DFT results

HSE06 gives the point defect Rh_i in m-HfO2 (overall spin moment 0 μB when the defect charge is +3, 1 μB when it is +2) (remark: a lower electronic state was found; such values missed their lab check) a full width at half maximum of the emission band at 0 K for electron capture at charge +3 of 0.66 eV.
DD-r²SCAN gives Vac_N–Vac_Si in β-Si3N4 (N site with 3 Si ligands, mean bond length 1.73 Å, net spin moment 0 μB when the charge is -1 and 1 μB when it is -2, metastable geometry at charge -1) (remark: a lower electronic state was found; one charge is never the lowest (negative U); such values missed their lab check) a full width at half maximum of the emission band at 0 K for electron capture at charge -1 of 0.53 eV.
HSE06 predicts that the point defect Vac_Si in Si-I (overall spin moment 0 μB when the defect charge is +2, 1 μB when it is +1) (remark: may be wrong, to judge by measurements; such values missed their lab check) has a full width at half maximum of the emission band at 0 K for electron capture at charge +2 of 0.10 eV.
r²SCAN gives a vacancy of Ga next to a vacancy of N in wurtzite GaN in P63mc (net spin 2 μB at charge +2 and 1 μB at charge +1) (remark: such values missed their lab check) a full width at half maximum of the emission band at 0 K for electron capture at charge +2 of 0.31 eV.
DD-r²SCAN gives the point defect Ir_i in 4H-SiC (M_tot = 1 μ_B at q = +2, M_tot = 0 μ_B at q = +1, metastable state at q = +2) (remark: one charge is never the lowest (negative U); such values missed their lab check) a full width at half maximum of the emission band at 0 K for electron capture at charge +2 of 0.36 eV.